hybrid DFT (HSE06) predicts that tetragonal perovskite KNbO3 has a unit-cell edge length a of 3.958 angstrom, a length of lattice vector c of 4.120 angstrom, a mass density of 4.632 g/cm3, a ⟨dNN⟩ of 2.080 angstrom and a mean bond length at the K site for 12-fold coordination of 2.839 angstrom. Measurements on it find a = 3.997, c = 4.063 Å (tetragonal). Measurements on KNbO3 (orthorhombic, Amm2) find a density of 4.621 g/cm³ (single crystal).
v2-sregTM gives AgRhW2 [#123] a calculated band gap of 0.0 eV.
hybrid DFT (HSE06) predicts that BCCo2La [#107] has a density of states within about 0.4 eV of the Fermi energy of 0.261 states/eV per atom.
rSCAN gives CaGeN [#129] a density of states within about 0.4 eV of the Fermi energy of 0.158 states/eV per atom.
BEEF-vdW predicts that ordered Zn0.5Cd0.5TiO3 [#146] (1 + 1 superlattice) has a volume per atom of 11 Å³ per atom.
WC gives A15 SbTa3 (remark: doubtful: it includes the strain energy of another functional's geometry) a ΔEf of -0.1 eV/atom.
DFT (r2SCAN) gives ClEuF [#129] a volume per atom of 19 Å³ per atom.
DFT (PBEsol) gives Ti2Pt2CuPdAu2 [P-4m2] (2 + 2 superlattice) a volume per atom of 15 Å³ per atom.
DFT (r2SCAN) gives AuPt4Ru [#38] a volume per atom of 15 Å³ per atom.
rVV10 predicts that HNbSSe [#156] (3 + 3 superlattice) has a ΔEf of -0.8 eV/atom.
MS2 gives ZrTaV2Ge2 [P4mm] a density of states within about 0.4 eV of the Fermi energy of 0.451 states/eV per atom.
PET-OMat-S (machine-learned potential) predicts that Ag2GeSTe2 [#36] has a volume per atom of 29 Å³ per atom.
DFT (PBEsol) gives B2IrRhSr [#13] (2 + 2 superlattice) a volume per atom of 15 Å³ per atom.
DFT (r2SCAN) gives B3Nb2 [#63] a ΔEf of -0.8 eV/atom.
DFT (r2SCAN) predicts that ordered Nb2Se1.5S1.5 [#6] (1 + 1 superlattice) (remark: doubtful: the cell's symmetry or starting geometry may have kept it from a lower structure) has a density of states within about 0.4 eV of the Fermi energy of 0.462 states/eV per atom.
DFT (PBEsol) predicts that Ca4Co3Ir3Pb2 [#166] (2 + 2 superlattice) has a calculated band gap of 0.0 eV.
DFT (r2SCAN) predicts that Ca2MgGa7 [P-4m2] has a volume per atom of 20 Å³ per atom.
BEEF-vdW predicts that AgAuTa6 [#123] (1 + 1 superlattice) has a K0 of 174 GPa.
DFT (r2SCAN) predicts that Co2ScTi4Y [#6] (1 + 1 superlattice) has a density of states within about 0.4 eV of the Fermi energy of 1.196 states/eV per atom.
hybrid DFT (HSE06) predicts that Fe2MgNb [#225] (remark: doubtful) has a ΔEf of 0.2 eV/atom.
rev-vdW-DF2 gives AlGaSe2Te [#160] a ΔEf of -0.5 eV/atom.
hybrid DFT (HSE06) predicts that Pd2Te [#194] has a ΔEf of -0.4 eV/atom.
rev-vdW-DF2 predicts that 3R-NbS2 has an elastic stiffness c33 of 53.69 GPa, an elastic stiffness c44 of 10.52 GPa and a Hill-averaged Poisson ratio of 0.278.
DFT (PBEsol) gives CoMoTaTi [#44] a volume per atom of 15 Å³ per atom.
DFT (r2SCAN) predicts that Fe2In [#164] has a magnetization M of 1.7 μB/atom.
hybrid DFT (HSE06) predicts that CoMoRhW [#47] (2 + 2 superlattice) has a volume per atom of 13 Å³ per atom.
PET-MAD-S 1.6 (machine-learned potential) gives ordered Ta0.5Nb0.5Pd [#51] (1 + 1 superlattice) a volume per atom of 16 Å³ per atom.
DFT (PBEsol) predicts that Mg2SnGeO6 [Amm2] (2 + 2 superlattice) has a ΔEf of -2.1 eV/atom.
OFR2 gives FeMn [#221] a density of states within about 0.4 eV of the Fermi energy of 1.266 states/eV per atom, a degree of spin polarisation around EF of 65.79 % and a maximum spin magnetic moment on a single atom of 1.905 μ_B.
DFT (r2SCAN) predicts that AgCO3 [R-3c] has a volume per atom of 11 Å³ per atom.
DFT (r2SCAN) gives AlInPt [#129] (1 + 1 superlattice) a mass density of 9.595 g/cm3, a ⟨dNN⟩ of 2.629 angstrom, a unit-cell edge length a of 4.316 angstrom, a length of lattice vector c of 6.260 angstrom, a mean bond length at the In site for 4-fold coordination of 2.798 angstrom and a mean bond length at the Al site for 4-fold coordination of 2.545 angstrom.
SevenNet-l3i5 (machine-learned potential) gives InNb [#166] a ΔEf of 0.2 eV/atom.